G0W0@ωB97X-D3(BJ)//ωB97X-D3(BJ) predicts that gaseous MgCl(OEt) (name: chloro(ethoxo)magnesium) (remark: not checked against measurements) has an EB of occupied level 2 (numbered from the HOMO, degenerate levels grouped) of 11.6 eV, an EB of occupied level 3 (numbered from the HOMO, degenerate levels grouped) of 12.6 eV, an EB of occupied level 4 (numbered from the HOMO, degenerate levels grouped) of 13.3 eV, an EB of occupied level 5 (numbered from the HOMO, degenerate levels grouped) of 14.2 eV, an EB of occupied level 6 (numbered from the HOMO, degenerate levels grouped) of 15.7 eV and an EB of occupied level 7 (numbered from the HOMO, degenerate levels grouped) of 15.9 eV.